DFT results

monoclinic Li2YBiTe4 in P2/m by AM05 (remark: doubtful) => electron effective mass 0.26 m₀
Sr2PbO4 in P21/m by DFT-HSE06 => electron effective mass 0.52 m₀
tetragonal LiAgAl2S4 in I-42m by DFT-PBEsol => electron effective mass 0.28 m₀
tetragonal Ba2SrNSb in P4/mmm by HISS+SOC => electron effective mass 0.19 m₀
cubic potassium hexafluoroantimonate in Fm-3m by DFT-PBEsol => electron effective mass 1.11 m₀
tetragonal LiBiTi2O6 in P4mm by DFT-PBEsol (remark: doubtful) => electron effective mass 0.96 m₀
Ba3Mg2Cu2As4 in P-3m1 by DFT-HSE06 => electron effective mass 0.68 m₀
Cs2SrCaI2Br4 in I4/mmm by LDA+U => electron effective mass 0.32 m₀
orthorhombic In4GaPAs4 in Imm2 by DFT-r2SCAN (remark: doubtful: the gap is so narrow that the bands may be inverted) => electron effective mass 0.02 m₀
monoclinic PbMn2I6 in C2/m by r2SCAN+rVV10 => electron effective mass 1.30 m₀
triclinic Cu2AlInSeSTe2 in P1 by mTASK (remark: doubtful: the run may have ended in a false, metastable or unconverged electronic or spin state) => electron effective mass 0.29 m₀
trigonal Ga3Al3P5As in P3m1 by DFT-r2SCAN => electron effective mass 0.32 m₀
YTl2BiSe2S2 in P2/m by DFT-PBEsol => electron effective mass 0.17 m₀
orthorhombic Mg4CdSSe4 in Imm2 by vdW-DF2 => electron effective mass 0.19 m₀
Cs2Li2Cd2Se3S in C2 by DFT-PBEsol => electron effective mass 0.20 m₀
triclinic Au2ZnGeTe2Se2 in P1 by DFT-r2SCAN (remark: doubtful) => electron effective mass 0.81 m₀